CuInSe2 [P-4m2]
functional: r²SCAN
lattice parameter a: 4.126 Å
length of lattice vector c: 5.777 Å
volumetric mass density: 5.678 g/cm3
avg. NN distance r_NN: 2.474 Å
experimental value: CuInSe2 (chalcopyrite, I-42d): density = 5.77 g/cm³